Computed values

Formula	Case	Functional	Remark	Bader charge of the reacting Al atom at the transition state [e]	Bader charge of the reacting O atom at the transition state [e]	Bader charge of the reacting Si atom at the transition state [e]	Bader charge of the reacting Cl atom at the transition state [e]
amorphous Al2O3 with 7.2 OH per nm²	reaction SiMe3Cl → SiMe3* + Cl* (SiMe3Cl = chlorotrimethylsilane), 1.11 nm² cell	r2SCAN+rVV10	one patch of a glass that a learned potential made; the slab has a lower form	2.59	-1.44	2.92	-0.79